Calculated properties

Task: estimate the LAK on r2SCAN geometries result for titanium-doped GaAs (F-43m) with a dopant concentration of 6.9×10²⁰ atoms/cm³ (3.12% of the gallium replaced) (periodic array of neutral dopants, at the undoped r2SCAN lattice, site symmetry -42m, no spin-orbit coupling) (remark: not checked against measurements; another form is close in energy, and other methods may prefer it).
Answer: net magnetic moment per dopant 1 Bohr magnetons, site-projected magnetic moment of Ti 0.84 Bohr magnetons and mag. moment on the atoms bonded to Ti -0.08 Bohr magnetons

Q: What does TASK on r2SCAN+rVV10 geometries give for Re-doped HfS2 (P3̅m1), 11.1% Re_Hf, 1.7×10²¹ cm⁻³ (bulk layered crystal, periodic array of neutral dopants, at the undoped r2SCAN+rVV10 lattice, no spin-orbit coupling) (remark: not checked against measurements)?
A: The net magnetic moment per dopant is 3 Bohr magnetons, the site-projected magnetic moment of Re is 2.42 Bohr magnetons and the mag. moment on the atoms bonded to Re is 0.09 Bohr magnetons.

Task: estimate the LAK on r2SCAN geometries result for germanium-doped GaP (F-43m) with a dopant concentration of 7.7×10²⁰ atoms/cm³ (3.12% of the gallium replaced) (periodic array of neutral dopants, at the undoped r2SCAN lattice, no spin-orbit coupling) (remark: not checked against measurements; its carriers are neither clearly free nor bound).
Answer: net magnetic moment per dopant 0.50 Bohr magnetons, site-projected magnetic moment of Ge 0.10 Bohr magnetons and mag. moment on the atoms bonded to Ge 0.13 Bohr magnetons

Q: What does HSE06 on r2SCAN geometries give for substitutionally W-doped MgZnO2 (Pmc21, 12.5% of Mg sites, 2.6×10²¹ cm⁻³) (ordered alloy, periodic array of neutral dopants, at the undoped r2SCAN lattice, no spin-orbit coupling) (remark: not checked against measurements; the host is distorted throughout the cell)?
A: The net magnetic moment per dopant is 2 Bohr magnetons, the site-projected magnetic moment of W is 1.38 Bohr magnetons and the mag. moment on the atoms bonded to W is 0.20 Bohr magnetons.

Q: What does TASK on r2SCAN geometries give for 4H-SiC (P63mc) with Be on 6.25% of the C sites (3.0×10²¹ cm⁻³) (periodic array of neutral dopants, site beside 4 Si (quasi-cubic), at the undoped r2SCAN lattice, site symmetry 3m, no spin-orbit coupling) (remark: not checked against measurements; another form is close in energy, and other methods may prefer it)?
A: The net magnetic moment per dopant is 0.28 Bohr magnetons, the site-projected magnetic moment of Be is 0.07 Bohr magnetons and the mag. moment on the atoms bonded to Be is 0.06 Bohr magnetons.

Task: estimate the TASK on r2SCAN geometries result for Te-doped InGaZnO4 (R3m, 11.1% of Ga sites substituted, 1.4×10²¹ cm⁻³) (crystal with Ga and Zn in separate layers, periodic array of neutral dopants, at the undoped r2SCAN lattice, site symmetry m, no spin-orbit coupling) (remark: not checked against measurements; another form is close in energy, and other methods may prefer it).
Answer: net magnetic moment per dopant 1 Bohr magnetons, site-projected magnetic moment of Te 0.53 Bohr magnetons and mag. moment on the atoms bonded to Te 0.25 Bohr magnetons

Q: What does TASK on r2SCAN geometries give for heavily sulfur-doped AlSb (F-43m, 1.1×10²¹ dopant atoms/cm³ on 6.25% of the antimony sites) (periodic array of neutral dopants, at the undoped r2SCAN+rVV10 lattice, no spin-orbit coupling) (remark: not checked against measurements; dopant states pin the Fermi level, so the carrier count is an estimate)?
A: The net magnetic moment per dopant is 0.59 Bohr magnetons, the site-projected magnetic moment of S is 0.01 Bohr magnetons and the mag. moment on the atoms bonded to S is 0.10 Bohr magnetons.

Task: estimate the TASK on r2SCAN+rVV10 geometries result for 2H-WSe2 (P63/mmc) with Br on 2.08% of the Se sites (6.7×10²⁰ cm⁻³) (bulk layered crystal, periodic array of neutral dopants, at the undoped r2SCAN+rVV10 lattice, no spin-orbit coupling) (remark: not checked against measurements).
Answer: net magnetic moment per dopant 0.33 Bohr magnetons, site-projected magnetic moment of Br 0.01 Bohr magnetons and mag. moment on the atoms bonded to Br 0.26 Bohr magnetons

Task: estimate the DFT (r2SCAN) result for SiGe (F-43m) with V on 3.12% of the Ge sites (7.3×10²⁰ cm⁻³) (ordered alloy, periodic array of neutral dopants, at the undoped r2SCAN lattice, no spin-orbit coupling) (remark: not checked against measurements).
Answer: net magnetic moment per dopant 2.48 Bohr magnetons, site-projected magnetic moment of V 1.98 Bohr magnetons and mag. moment on the atoms bonded to V -0.10 Bohr magnetons